Task: estimate the r2SCAN+rVV10 result for a Hf atom (in C2H6HfN; bonded to N, and to 4 O of the surface) of the adsorbed product of the step O-H* + (O)2Hf(NMe2)2* → (O)3Hf(NMe2)* + HNMe2 (earlier: Hf(NMe2)4 binds at O-H and loses NMe2 as HNMe2, then the grafted group loses NMe2 as HNMe2 to another O-H) on hydroxyl-covered monoclinic HfO₂(-111) with OH densities of 2.3 nm⁻² (terminal) and 2.3 nm⁻² (bridging) (coverage = 0.76/nm2) (remark: the product may have lower forms).
Answer: bond distance R(Hf–N) 2.03 Å, closest Hf–O contact distance to the surface 1.89 Å, d_max(Hf–O_surf) 2.67 Å and height along the surface normal, measured from the adsorbate-free slab's topmost heavy atom 0.5 Å

Q: What does r2SCAN+rVV10 give for a Hf atom (in Br2H2HfN; bonded to N and 2 Br, and to 2 O of the surface) of the adsorbed product of the step O-HfBr3* + NH3 → O-HfBr2(NH2)* + HBr (earlier: HfBr4 binds at O-H and loses Br as HBr) on α-cristobalite SiO2(101) with 4.9 single silanols per nm² (coverage 0.61 per nm²) (remark: the product may have lower forms)?
A: The bond distance R(Hf–N) is 2.05 Å, the shortest Hf–Br bond is 2.49 Å, the largest bond length d(Hf–Br) is 2.55 Å, the closest Hf–O contact distance to the surface is 1.93 Å, the d_max(Hf–O_surf) is 2.37 Å and the height along the surface normal, measured from the adsorbate-free slab's topmost heavy atom is 1.3 Å.

Task: estimate the r2SCAN+rVV10 result for a Hf atom (in C9H17HfN2; bonded to 2 N and 5 C, and to N of the surface) of the adsorbed product of the step HfCp(NMe2)3 → Hf(C5H5)(NMe2)2* + NMe2* on TiN(100) (clean surface) (coverage = 0.86/nm2) (remark: the program warned about the relaxation's electronic state; the product may have lower forms).
Answer: bond distance R(Hf–N) 2.17 Å, shortest Hf–C bond 2.47 Å, largest bond length d(Hf–C) 2.56 Å, Hf–N(surf) bond length 2.10 Å and height along the surface normal, measured from the adsorbate-free slab's topmost heavy atom 2.2 Å